Relaxed structures from a DFT study of cyclo[CH2CH2CH2CHCH] adsorbed on Al-terminated Ni2Al3(10-11)

They can include metastable forms and reference structures, such as a clean host or a free molecule. Learned potentials proposed many of the starting structures, and made any amorphous part.

A slab (Al60C5H8Ni30), relaxed in rev-vdW-DF2 with the first 50 atoms held:
103
Lattice="11.7163 0 0 -5.5533 10.3166 0 0 0 27.5" pbc="T T F"
Al 5.361 1.13 6
Al 1.908 3.193 6
Al -1.546 5.256 6
Al 6.716 7.32 6
Al 3.262 9.383 6
Al 2.685 0.572 6.108
Al 8.154 1.882 6.054
Al -0.769 2.635 6.108
Al 4.7 3.946 6.054
Al 7.493 4.698 6.108
Al 1.246 6.009 6.054
Al 4.039 6.762 6.108
Al -2.208 8.072 6.054
Al 0.585 8.825 6.108
Al 6.055 10.136 6.054
Ni 9.837 0.777 7.418
Ni 6.383 2.841 7.418
Ni 2.929 4.904 7.418
Ni -0.524 6.967 7.418
Ni -3.978 9.031 7.418
Ni 7.162 0.221 7.528
Ni 3.708 2.284 7.528
Ni 0.254 4.348 7.528
Ni -3.2 6.411 7.528
Ni 5.063 8.474 7.528
Al 2.598 0.427 8.839
Al -0.856 2.49 8.839
Al 7.407 4.553 8.839
Al 3.953 6.617 8.839
Al 0.499 8.68 8.839
Al 5.391 1.179 8.892
Al 8.184 1.932 8.946
Al 1.937 3.243 8.892
Al 4.73 3.995 8.946
Al -1.517 5.306 8.892
Al 1.276 6.059 8.946
Al 6.746 7.369 8.892
Al -2.178 8.122 8.946
Al 3.292 9.433 8.892
Al 6.085 10.185 8.946
Ni 7.074 0.074 10.257
Ni 3.62 2.138 10.257
Ni 0.166 4.201 10.257
Ni -3.287 6.264 10.257
Ni 4.975 8.328 10.257
Ni 0.945 1.582 10.366
Ni 9.207 3.645 10.366
Ni 5.753 5.708 10.366
Ni 2.299 7.771 10.366
Ni -1.155 9.835 10.366
Al 8.123 1.798 11.642
Al 1.187 5.939 11.638
Al -2.265 8.007 11.64
Al -0.846 2.498 11.705
Al 1.956 3.306 11.723
Al 4.653 3.856 11.651
Al 7.42 4.568 11.699
Al 3.974 6.661 11.725
Al 6.787 7.409 11.736
Al 0.5 8.704 11.713
Al 5.997 10.029 11.71
Al 2.64 0.486 11.782
Al 5.438 1.218 11.756
Al -1.499 5.351 11.777
Al 3.309 9.483 11.761
Ni 0.859 1.399 13.192
Ni 9.094 3.46 13.215
Ni 2.984 4.991 13.242
Ni 5.636 5.526 13.189
Ni 2.18 7.585 13.198
Ni -3.965 9.125 13.23
Ni -1.28 9.65 13.247
Ni 9.919 0.847 13.292
Ni 6.455 2.93 13.257
Ni -0.48 7.06 13.278
Al 5.28 1.161 14.438
Al 7.971 1.537 14.393
Al -0.695 2.722 14.43
Al 1.979 3.132 14.373
Al 4.572 3.711 14.448
Al 7.54 4.83 14.431
Al 1.076 5.697 14.402
Al 6.602 7.388 14.395
Al -2.437 7.775 14.385
Al 0.665 8.952 14.443
Al 3.359 9.313 14.444
Al -1.555 5.242 14.485
Al 4.037 6.771 14.509
Al 2.638 0.461 14.737
Al 6.006 10.066 14.75
C 0.461 0.008 16.657
C 1.999 0.344 16.663
H -0.502 1.994 16.782
H 2.136 2.538 16.891
H -2.997 9.837 17.146
H 6.453 9.372 17.19
C -0.208 1.143 17.45
C 2.135 1.621 17.523
H 10.581 0.825 17.952
H 3.079 1.65 18.089
C 0.879 1.656 18.403
H 0.665 2.654 18.819
H 0.989 0.952 19.246

A slab (Al60C5H8Ni30), relaxed in rev-vdW-DF2 with the first 50 atoms held:
103
Lattice="11.7163 0 0 -5.5533 10.3166 0 0 0 27.5" pbc="T T F"
Al 5.361 1.13 6
Al 1.908 3.193 6
Al -1.546 5.256 6
Al 6.716 7.32 6
Al 3.262 9.383 6
Al 2.685 0.572 6.108
Al 8.154 1.882 6.054
Al -0.769 2.635 6.108
Al 4.7 3.946 6.054
Al 7.493 4.698 6.108
Al 1.246 6.009 6.054
Al 4.039 6.762 6.108
Al -2.208 8.072 6.054
Al 0.585 8.825 6.108
Al 6.055 10.136 6.054
Ni 9.837 0.777 7.418
Ni 6.383 2.841 7.418
Ni 2.929 4.904 7.418
Ni -0.524 6.967 7.418
Ni -3.978 9.031 7.418
Ni 7.162 0.221 7.528
Ni 3.708 2.284 7.528
Ni 0.254 4.348 7.528
Ni -3.2 6.411 7.528
Ni 5.063 8.474 7.528
Al 2.598 0.427 8.839
Al -0.856 2.49 8.839
Al 7.407 4.553 8.839
Al 3.953 6.617 8.839
Al 0.499 8.68 8.839
Al 5.391 1.179 8.892
Al 8.184 1.932 8.946
Al 1.937 3.243 8.892
Al 4.73 3.995 8.946
Al -1.517 5.306 8.892
Al 1.276 6.059 8.946
Al 6.746 7.369 8.892
Al -2.178 8.122 8.946
Al 3.292 9.433 8.892
Al 6.085 10.185 8.946
Ni 7.074 0.074 10.257
Ni 3.62 2.138 10.257
Ni 0.166 4.201 10.257
Ni -3.287 6.264 10.257
Ni 4.975 8.328 10.257
Ni 0.945 1.582 10.366
Ni 9.207 3.645 10.366
Ni 5.753 5.708 10.366
Ni 2.299 7.771 10.366
Ni -1.155 9.835 10.366
Al 4.671 3.861 11.643
Al -2.265 8.001 11.635
Al 5.998 10.069 11.644
Al 2.601 0.451 11.714
Al 8.095 1.776 11.712
Al 7.42 4.566 11.711
Al -1.502 5.364 11.736
Al 1.197 5.92 11.65
Al 3.966 6.632 11.701
Al 0.521 8.723 11.726
Al 3.334 9.477 11.728
Al 5.409 1.229 11.764
Al -0.817 2.545 11.776
Al 1.984 3.283 11.754
Al 6.766 7.413 11.776
Ni 9.85 0.872 13.235
Ni 0.824 1.397 13.242
Ni 9.12 3.463 13.184
Ni 5.641 5.525 13.212
Ni -0.473 7.052 13.24
Ni 2.18 7.585 13.196
Ni -1.27 9.649 13.193
Ni 6.47 2.908 13.296
Ni 3.004 4.993 13.258
Ni -3.937 9.125 13.281
Al 2.77 0.691 14.446
Al 5.476 1.054 14.448
Al 1.85 3.213 14.434
Al 4.528 3.603 14.394
Al 7.563 4.78 14.441
Al -1.497 5.202 14.394
Al 1.104 5.755 14.444
Al 4.086 6.893 14.435
Al -2.377 7.77 14.398
Al 3.143 9.456 14.38
Al 5.828 9.849 14.399
Al 6.705 7.307 14.484
Al 0.577 8.825 14.509
Al -0.802 2.547 14.706
Al 8.122 1.832 14.778
C 10.332 2.298 16.632
H 11.258 0.291 16.706
C 8.792 1.98 16.688
H 3.055 10.109 16.943
H 8.26 2.817 17.176
H -1.18 3.241 17.169
C 11.014 1.146 17.389
C 8.665 0.713 17.566
H 0.254 1.442 17.849
H 7.75 0.716 18.178
C 9.96 0.652 18.388
H 4.62 9.966 18.791
H 9.904 1.355 19.237

A slab (Al60C5H8Ni30), relaxed in rev-vdW-DF2 with the first 50 atoms held:
103
Lattice="11.7163 0 0 -5.5533 10.3166 0 0 0 27.5" pbc="T T F"
Al 5.361 1.13 6
Al 1.908 3.193 6
Al -1.546 5.256 6
Al 6.716 7.32 6
Al 3.262 9.383 6
Al 2.685 0.572 6.108
Al 8.154 1.882 6.054
Al -0.769 2.635 6.108
Al 4.7 3.946 6.054
Al 7.493 4.698 6.108
Al 1.246 6.009 6.054
Al 4.039 6.762 6.108
Al -2.208 8.072 6.054
Al 0.585 8.825 6.108
Al 6.055 10.136 6.054
Ni 9.837 0.777 7.418
Ni 6.383 2.841 7.418
Ni 2.929 4.904 7.418
Ni -0.524 6.967 7.418
Ni -3.978 9.031 7.418
Ni 7.162 0.221 7.528
Ni 3.708 2.284 7.528
Ni 0.254 4.348 7.528
Ni -3.2 6.411 7.528
Ni 5.063 8.474 7.528
Al 2.598 0.427 8.839
Al -0.856 2.49 8.839
Al 7.407 4.553 8.839
Al 3.953 6.617 8.839
Al 0.499 8.68 8.839
Al 5.391 1.179 8.892
Al 8.184 1.932 8.946
Al 1.937 3.243 8.892
Al 4.73 3.995 8.946
Al -1.517 5.306 8.892
Al 1.276 6.059 8.946
Al 6.746 7.369 8.892
Al -2.178 8.122 8.946
Al 3.292 9.433 8.892
Al 6.085 10.185 8.946
Ni 7.074 0.074 10.257
Ni 3.62 2.138 10.257
Ni 0.166 4.201 10.257
Ni -3.287 6.264 10.257
Ni 4.975 8.328 10.257
Ni 0.945 1.582 10.366
Ni 9.207 3.645 10.366
Ni 5.753 5.708 10.366
Ni 2.299 7.771 10.366
Ni -1.155 9.835 10.366
Al 8.098 1.818 11.637
Al 1.215 5.925 11.642
Al 5.996 10.066 11.637
Al 2.619 0.47 11.727
Al 5.433 1.219 11.737
Al -0.853 2.514 11.714
Al 4.643 3.837 11.709
Al 3.96 6.62 11.7
Al 6.763 7.433 11.723
Al -2.255 7.982 11.653
Al 0.512 8.695 11.699
Al 1.955 3.292 11.762
Al 7.448 4.614 11.781
Al -1.469 5.345 11.755
Al 3.309 9.477 11.779
Ni 0.827 1.39 13.205
Ni 6.397 2.938 13.226
Ni 9.085 3.461 13.243
Ni 5.666 5.524 13.19
Ni 2.184 7.588 13.214
Ni -3.922 9.111 13.244
Ni -1.27 9.656 13.189
Ni 9.883 0.869 13.279
Ni 3.014 4.972 13.294
Ni -0.452 7.058 13.257
Al 5.239 1.209 14.397
Al 7.92 1.581 14.372
Al -0.687 2.762 14.444
Al 2.014 3.12 14.445
Al -1.622 5.286 14.436
Al 1.066 5.663 14.391
Al 4.118 6.858 14.416
Al 6.803 7.242 14.373
Al 0.632 8.962 14.431
Al 5.879 9.808 14.397
Al 2.679 0.572 14.514
Al -2.328 7.843 14.455
Al 3.25 9.371 14.489
Al 7.452 4.59 14.737
Al 4.659 3.886 14.765
H 4.269 6.208 16.617
C 5.303 4.208 16.667
C 6.861 4.227 16.658
H 7.265 3.219 16.871
H 6.444 7.028 16.888
H 4.934 3.383 17.302
C 4.883 5.559 17.299
H 8.272 5.631 17.655
C 6.177 6.303 17.687
C 7.254 5.218 17.763
H 4.227 5.403 18.17
H 6.076 6.892 18.611
H 7.204 4.722 18.752

A slab (Al60C5H8Ni30), relaxed in rev-vdW-DF2 with the first 50 atoms held:
103
Lattice="11.7163 0 0 -5.5533 10.3166 0 0 0 27.5" pbc="T T F"
Al 5.361 1.13 6
Al 1.908 3.193 6
Al -1.546 5.256 6
Al 6.716 7.32 6
Al 3.262 9.383 6
Al 2.685 0.572 6.108
Al 8.154 1.882 6.054
Al -0.769 2.635 6.108
Al 4.7 3.946 6.054
Al 7.493 4.698 6.108
Al 1.246 6.009 6.054
Al 4.039 6.762 6.108
Al -2.208 8.072 6.054
Al 0.585 8.825 6.108
Al 6.055 10.136 6.054
Ni 9.837 0.777 7.418
Ni 6.383 2.841 7.418
Ni 2.929 4.904 7.418
Ni -0.524 6.967 7.418
Ni -3.978 9.031 7.418
Ni 7.162 0.221 7.528
Ni 3.708 2.284 7.528
Ni 0.254 4.348 7.528
Ni -3.2 6.411 7.528
Ni 5.063 8.474 7.528
Al 2.598 0.427 8.839
Al -0.856 2.49 8.839
Al 7.407 4.553 8.839
Al 3.953 6.617 8.839
Al 0.499 8.68 8.839
Al 5.391 1.179 8.892
Al 8.184 1.932 8.946
Al 1.937 3.243 8.892
Al 4.73 3.995 8.946
Al -1.517 5.306 8.892
Al 1.276 6.059 8.946
Al 6.746 7.369 8.892
Al -2.178 8.122 8.946
Al 3.292 9.433 8.892
Al 6.085 10.185 8.946
Ni 7.074 0.074 10.257
Ni 3.62 2.138 10.257
Ni 0.166 4.201 10.257
Ni -3.287 6.264 10.257
Ni 4.975 8.328 10.257
Ni 0.945 1.582 10.366
Ni 9.207 3.645 10.366
Ni 5.753 5.708 10.366
Ni 2.299 7.771 10.366
Ni -1.155 9.835 10.366
Al 8.094 1.818 11.642
Al 1.217 5.929 11.644
Al -2.241 7.987 11.637
Al 5.998 10.051 11.649
Al 2.627 0.468 11.726
Al -0.849 2.509 11.699
Al 1.956 3.302 11.726
Al 4.636 3.842 11.711
Al 7.413 4.573 11.715
Al 6.79 7.413 11.726
Al 0.521 8.694 11.716
Al 5.427 1.218 11.765
Al -1.487 5.344 11.777
Al 3.983 6.68 11.78
Al 3.304 9.493 11.757
Ni 0.837 1.384 13.193
Ni 9.097 3.46 13.213
Ni 3.011 4.958 13.239
Ni 5.631 5.545 13.182
Ni -3.927 9.115 13.234
Ni -1.261 9.647 13.193
Ni 9.881 0.888 13.256
Ni 6.398 2.95 13.301
Ni -0.458 7.049 13.284
Ni 2.194 7.577 13.254
Al 5.23 1.202 14.45
Al 7.931 1.563 14.392
Al -0.671 2.744 14.429
Al 2.036 3.111 14.371
Al 7.526 4.793 14.448
Al 1.099 5.662 14.392
Al 6.65 7.337 14.375
Al -2.389 7.786 14.402
Al 0.652 8.964 14.449
Al 3.314 9.341 14.438
Al 5.899 9.89 14.442
Al 2.684 0.553 14.513
Al -1.558 5.243 14.484
Al 3.975 6.685 14.717
Al 4.67 3.902 14.79
C 4.432 4.582 16.702
C 4.338 6.139 16.654
H 1.601 5.532 16.768
H 2.556 3.351 16.853
H 5.316 6.593 16.893
H 5.307 4.268 17.298
C 3.129 4.118 17.418
H 2.818 7.512 17.535
C 2.277 5.378 17.641
C 3.284 6.526 17.704
H 3.369 3.642 18.383
H 1.617 5.311 18.52
H 3.741 6.551 18.712
